DFT results

According to ωB97X-D3(BJ), an intermediate of the gas-phase silylation Pt(CH3)2(cod) + SiHCl3 → Pt(SiCl3)(CH3)(cod) + CH4 (singlet, whose only reacting bonds are the old Pt-C and the new Pt-Si; cod: 1,5-cyclooctadiene) has a S − S(separated reactants) at 298 K and 1 bar of -190.3 J/(mol K), a d(Pt–H) of the additional bond between the reactants of 1.61 Å, a Mayer bond index of the additional Pt–H bond joining the two reactants of 0.72 and a Hirshfeld charge of the first reactant fragment of 0.23 e. According to PBEsol on HSE06 geometries, C on O's site next to S on O's site in monoclinic HfO2 in P21/c (charge +1, spin 1/2, on the O site with 3 Hf at a mean 2.08 Å and the O site with 3 Hf at a mean 2.08 Å, about C1 symmetry, nucleus: Hf with 6 O at 2.03 to 2.27 Å, 1 C at 2.25 Å and 1 S at 3.22 Å, 2.25 Å from the atom with the most spin) has an atomic spin population (Voronoi partitioning) of 0.015 electrons. According to hybrid DFT (HSE06), an O vacancy with added N near the interface of SiO2 on Si0.75Ge0.25(001) strained to Si (0.3 Å into the Si0.75Ge0.25 from interface 1) (remark: one site in one model; shallow levels aren't counted; the defect moves or rebonds away from this site) has a thermodynamically stable charge state for E_F at the Si0.75Ge0.25 valence band maximum of 1 e and a stable charge state at the CBM of Si0.75Ge0.25 of -1 e. At the DFT (r2SCAN) level, an O atom (bonded to 4 In; 3.37 Å from the defect) at an O vacancy (charge 0; the missing O was bonded to 4 In; nearest metals In at 1.4 Å, In at 2.1 Å, In at 2.2 Å, In at 2.5 Å and In at 3.8 Å) in amorphous In-Ga-Zn oxide (In:Ga:Zn = 10:1:1) (remark: such values missed their lab check; a learned potential made the glass; it may ionize in a larger cell) shows a ¹⁷O QCC (C_Q) of 2.18 MHz and a quadrupolar asymmetry of 0.82. According to PBEsol ΔSCF on r2SCAN+rVV10 geometries, an N atom (in H3N2; bonded to 2 H and N, and to Zn of the surface; donating an H bond to O) of the adsorbed product of the step OH* + N2H4 → NHNH2* + H2O on (0001)-oriented wurtzite-phase ZnO, surface-hydroxylated to 5.6 bridging OH groups/nm² (adsorbed at a surface density of 0.92 × 10¹⁴ per cm²) (remark: the slab has an unscreened polarization field; the slab's own field lowers the top's lines by roughly 0.2 eV against the substrate's; the product may have lower forms) has an E_B(N 1s) (adsorbate-free surface E_vac = 0, calibrated to one experimental line) of 403.47 eV. According to DFT (r2SCAN), an additional Cl atom in a-W2C (mean of the per-cell values) (remark: not checked against measurements; a most stable site has a host atom moved to another place, and a lower one may have been missed; a site's energy may be too low, if the glass itself settled; a learned potential made the glass) has a zero-point energy correction to E_sol at the most stable site, Cl2(g) reference of 0.04 eV. At the rev-vdW-DF2 level, CH2NH2 adsorbed on Al/Ru-terminated RuAl(110) (remark: this method missed its lab check) shows a formation energy (gas-phase references: CH4, NH3, H2) of 0.28 eV. According to DFT (LDA), single-layer α-In2Se3-structured Ga2Se2Te with atomic planes Se/Ga/Te/Ga/Se from the bottom up (in a form with both metals fourfold, on the polar form's lattice) (remark: not checked against measurements; rough, as the gap is nearly or fully closed; the gap closes away from the polar form, so it's sensitive to the k-mesh; the polar form is unstable) has an energy relative to the polar form of -51.46 meV per 5-atom cell. At the hybrid DFT (HSE06) level, N on O's site next to a vacancy of Y in cubic Y2O3 in Ia-3 (charge -3, spin 1/2, on the Y site with 6 O at a mean 2.28 Å, about C1 symmetry, nucleus: O with 4 Y at 2.22 to 2.38 Å, 2.89 Å from the atom with the most spin) shows a ¹⁷O HFC principal value A_ii (lowest in magnitude) of -2.10 MHz, an oxygen-17 hyperfine interaction tensor eigenvalue with the middle absolute value of -2.18 MHz, a principal component of A(¹⁷O) with the largest absolute value of -12.0 MHz and a core-polarization contribution to the ¹⁷O isotropic hyperfine coupling constant of 2.49 MHz. At the HSE06-D3(BJ)//r2SCAN+rVV10 level, the reaction GaCl3(CH3CN)* + 3 H* (on O) → Ga vacancy holding 3 H + GaCl3(CH3CN)(g) at a top Ga atom (originally bonded to 3 O) on bare (010) surface of β-Ga2O3 (1.37 nm² surface cell) (remark: not checked against measurements; a state may be metastable; the surface is metastable, as it has a lower form) shows an E_des(etch product) of 3.15 eV. At the DFT (r2SCAN) level, platinum diffusing by the vacancy mechanism in Re in #194 (on the Re sublattice, in a pair with one Re vacancy) shows a Q_Bader(Pt), lowest-energy state of -0.88 e, a Pt magnetic moment in the lowest-energy configuration of 0 μB, a ground-state relaxation volume of -4.9 Å^3 and a nearest platinum-rhenium separation in the lowest-energy state of 2.73 Å. According to r2SCAN+rVV10//rev-vdW-DF2, solid Sc(acac)3 (molecular crystal, space group Pbca, 8 formula units per primitive cell, hypothetical packing copied from the V analogue) (remark: the same calculation in rev-vdW-DF2 missed its lab check on differences between like compounds; melting and decomposition are ignored) has a log₁₀(P_sat/Pa) at 25 °C of -5.5, a log₁₀(P_sat/Pa) at 75 °C of -1.9, a log₁₀(P_sat/Pa) at 125 °C of 0.8 and a log₁₀(P_sat/Pa) at 175 °C of 2.9. According to r2SCAN+rVV10, a C atom (in C2H5O; bonded to 3 H and C) of reacted EtOH (split into C2H5O (on Al) and H (on O)) on bare amorphous Al2O3 (coverage 0.90 per nm²) (remark: one small patch, and a learned potential made the glass; other products may be lower) has a bond length d(C-H) of 1.09 Å, a bond distance R(C–C) of 1.51 Å and a perpendicular height above the outermost heavy atom of the adsorbate-free substrate of 2.0 Å. At the DFT-PBEsol level, non-crystalline Rh50Ti50 (melt-quench model) (remark: a learned potential made the glass) shows a density d of 8.34 g/cc. At the LAK ΔSCF on r2SCAN geometries level, an O atom (bonded to 2 Hf at 2.11 to 2.26 Å and 2 Zr at 2.20 to 2.32 Å; 2.7 Å from the defect's centre; 3.8 Å into the orthorhombic Hf0.5Zr0.5O2 from the electrode's outer plane that the polarization points towards) at an O vacancy (4.1 Å into the orthorhombic Hf0.5Zr0.5O2 from the electrode's outer plane that the polarization points towards) in a stack of orthorhombic Hf0.5Zr0.5O2 between W(001) electrodes (remark: atoms' shifts narrowly missed their lab check; one small model of the interface) shows an E_B(O 1s, with defect) − E_B(O 1s, same atom without defect) of 0.03 eV. At the r2SCAN with HSE06 band edges level, I on As's site in CuAu-ordered GaAlAs2 in P-4m2 (an ordered alloy, with the pure elements as reservoirs) (remark: not checked against measurements) shows a formation energy ΔE_f with the Fermi level at the center of the bandgap of 1.96 eV and a q minimizing the formation energy E_f(q) at E_F = E_g/2 above the VBM of 2 e.